Simulation summary

the coherent interface of Rh(111) with Ru(0001), matched at 1:1 surface cells, rotated by 0°, Ru strained by -0.6% and -0.6% | r²SCAN (remark: this method missed its lab check; an idealized interface) | work of adhesion, Wad 5.10 J/m²
δ-Ni2Si(010) / 4 atomic planes of hcp Ru(0001) / δ-Ni2Si(010) junction, lowest layer named first, shared in-plane supercell holding 2:11:2 surface cells, peak strain 2.3%, angle between close-packed rows across the lower interface 1°, across the upper 1° | r²SCAN (remark: this method missed its lab check; an idealized interface) | work of adhesion of the interface between Ru and the upper Ni2Si 4.26 J/m²
heterostructure of two (110)-oriented body-centered cubic tungsten leads separated by 2 atomic planes of (001)-oriented TiN in the rock-salt structure, lowest layer named first, shared in-plane supercell holding 15:12:15 surface cells, peak strain 2.2%, angle between close-packed rows across the lower interface 8°, across the upper 8° | RPBE (remark: the same calculation in r2SCAN missed its lab check; an idealized interface) | thermodynamic work of adhesion, upper tungsten on TiN 1.63 J/m²
Al-terminated θ-CuAl2(110) / 4 atomic planes of bcc Ta(110) / Al-terminated θ-CuAl2(110) junction, lowest layer named first, shared in-plane supercell holding 4:10:4 surface cells, peak strain 1.8%, angle between close-packed rows across the lower interface 3°, across the upper 3° | r²SCAN (remark: this method missed its lab check; an idealized interface; a layer is distorted or partly rebuilt; a lower structure may exist) | work of adhesion of the interface between Ta and the upper CuAl2 3.22 J/m²
the hcp Ru(0001) / 3 atomic planes of O-terminated rutile RuO2(100) / hcp Ru(0001) junction, listed from the bottom up, matched at 12:5:12 surface cells, strained by up to 3%, close-packed rows parallel | PBEsol (remark: the same calculation in r2SCAN missed its lab check; an idealized interface; a layer is distorted or partly rebuilt; a lower structure may exist) | thermodynamic work of adhesion, upper ruthenium on RuO2 4.62 J/m²
coincidence interface of Si-terminated NiSi2(111) with Si-terminated 3C-SiC(111), commensurate 9:13 interface supercell, rotated 13.9°, SiC strained 2.9%/2.9% | PBEsol (remark: the same calculation in r2SCAN missed its lab check; an idealized interface; its electronic or magnetic state is unsure) | work of adhesion, Wad 2.91 J/m² | work of separation for a clean split at the interface, with no atoms transferred between the faces 2.91 J/m²
bcc Mo(001) / Ni-terminated CsCl-type NiAl(001) junction, bottom-to-top order, 4:5 surface-cell match, maximum strain 0.8%, 27° twist between close-packed rows of successive crystals | RPBE (remark: the same calculation in r2SCAN missed its lab check; an idealized interface) | work of adhesion of NiAl on Mo 3.34 J/m²
the bcc Mo(110) / 2 atomic planes of hcp Ti(0001) / bcc Mo(110) junction, listed from the bottom up, matched at 15:14:15 surface cells, strained by up to 0.9%, close-packed rows parallel | RPBE (remark: the same calculation in r2SCAN missed its lab check; an idealized interface; a layer is distorted or partly rebuilt) | work of adhesion between the Ti and the upper Mo 4.33 J/m²
D023 Al3Zr(114) / 4 atomic planes of hcp Ru(0001) / D023 Al3Zr(114) junction, bottom to top, 2:18:2 surface-cell matching, strain up to 3%, close-packed rows parallel, leads aligned | PBEsol (remark: the same calculation in r2SCAN missed its lab check; an idealized interface; a lower structure may exist) | work of adhesion of the interface between Ru and the upper Al3Zr 4.49 J/m²
bcc Mo(110) / C11b WSi2(110) junction, bottom-to-top order, 10:4 surface-cell match, maximum strain 0.7%, 5° twist between close-packed rows of successive crystals | r²SCAN (remark: this method missed its lab check; an idealized interface; a lower structure may exist) | work of adhesion of WSi2 on Mo 4.48 J/m²
coincidence interface of Cu(111) with two sheets of graphene, commensurate 12:13 surface cells, θ = 16.1°, ε(graphene) = -1.5%, -1.5% | r²SCAN (remark: this method missed its lab check; an idealized interface) | work of adhesion, Wad 0.11 J/m²
fcc Rh(111) / fcc Ir(111) interface, the lowest in energy of 3 small samples, listed from the bottom up, strained by up to 0.6%, close-packed rows parallel, with about 25% of the atoms exchanged at random between the two interfacial planes | r²SCAN (remark: this method missed its lab check; the mixing is imposed, and needn't be stable; it has moments that may be an artifact) | Wad (Ir on Rh, demixing energy included) 4.87 J/m²
hcp Ru(0001) / B20 RhSi(001) junction, bottom-to-top order, 14:4 surface-cell match, maximum strain 0.5%, 9° twist between close-packed rows of successive crystals | PBEsol (remark: the same calculation in r2SCAN missed its lab check; an idealized interface) | work of adhesion of RhSi on Ru 3.74 J/m²
N-terminated rock-salt TiN(111) / hcp Ru(0001) junction, bottom-to-top order, 7:9 surface-cell match, maximum strain 1.2%, 19° twist between close-packed rows of successive crystals | PBEsol (remark: the same calculation in r2SCAN missed its lab check; an idealized interface) | work of adhesion between TiN (bottom) and Ru (top) 3.19 J/m²
the hcp Ti(0001) / Al-terminated θ-CuAl2(110) junction, listed from the bottom up, matched at 3:1 surface cells, strained by up to 3%, close-packed rows parallel | RPBE (remark: the same calculation in r2SCAN missed its lab check; an idealized interface) | work of adhesion of CuAl2 on Ti 2.91 J/m²
coincidence interface of Mo(110) with Al-terminated α-Al2O3(0001), commensurate 11:4 interface supercell, rotated 7.1°, Al2O3 strained 2.4%/-3.9% | r²SCAN (remark: this method missed its lab check; an idealized interface; the partner is strained, as a thick film wouldn't be) | work of adhesion, Wad 1.47 J/m² | work of separation for a clean split at the interface, with no atoms transferred between the faces 2.12 J/m²
fcc Rh(111) / Rh2Si-terminated MnP-type RhSi(101) junction, bottom → top, 12:3 surface cells, ε_max = 2.4%, close-packed rows ∥ | PBEsol (remark: the same calculation in r2SCAN missed its lab check; an idealized interface) | work of adhesion of RhSi on Rh 4.01 J/m²
the coincidence interface of NiAl(110) with bcc Ta(110), matched at 2:3 surface cells, rotated by 0°, Ta strained by 0.1% and 0.1% | PBEsol (remark: the same calculation in r2SCAN missed its lab check; an idealized interface) | work of adhesion, Wad 3.88 J/m² | work of separation for a clean split at the interface, with no atoms transferred between the faces 3.88 J/m²
rock-salt ZrN(001) / hcp Ru(0001) junction, bottom-to-top order, 3:5 surface-cell match, maximum strain 1.1%, 14° twist between close-packed rows of successive crystals | PBEsol (remark: the same calculation in r2SCAN missed its lab check; an idealized interface) | work of adhesion between ZrN (bottom) and Ru (top) 2.48 J/m²
hcp Ru(0001) / Mo-terminated A15 Mo3Al(001) junction, bottom-to-top order, 15:4 surface-cell match, maximum strain 1.7%, 14° twist between close-packed rows of successive crystals | RPBE (remark: the same calculation in r2SCAN missed its lab check; an idealized interface; a lower structure may exist) | work of adhesion of Mo3Al on Ru 4.12 J/m²
fcc Cu(111) / 3 atomic planes of hcp Ti(0001) / 7 atomic planes of N-terminated rock-salt TiN(111) / fcc Cu(111) junction, listed from the bottom up, matched at 13:9:9:13 surface cells, strained by up to 2.1%, each crystal's close-packed rows turned from the last one's by 14° then 0° then 14°, the two leads aligned | RPBE (remark: the same calculation in r2SCAN missed its lab check; an idealized interface) | work of adhesion (between the lower Cu and the Ti) 2.63 J/m² | work of adhesion (between the Ti and the TiN) 6.32 J/m² | thermodynamic work of adhesion, upper copper on TiN 0.89 J/m²